{"compound": "W₃Te₂Se₄", "system": "sheet", "method": "PET-OMAD-S+D3(BJ) (machine-learned potential)", "remark": "doubtful: the cell and its end members may not have kept one structure", "mixing energy relative to isostructural WTe₂ and WSe₂ sheets [meV atom⁻¹]": 1.350}